crystal  system  theory  remark  energy of the crystal that it was cut from relative to the bulk monoclinic (P21/c) phase [meV per cation]
isolated slab with 8 metal-atom layers built from bulk ferroelectric Pca21 HfO2 in the (101) orientation  polar c axis, 3 NH substituting for O per face in a 36 Å² surface cell  one-shot HSE06 on r²SCAN+rVV10 orbitals and geometries  not checked against measurements  71.9
cubic-derived (Fm-3m) ZrO2 (100) film with 8 layers of metal ions and vacuum on both sides  bare slab, symmetry preserved  HSE06 on r²SCAN+rVV10 geometries  not checked against measurements  169.9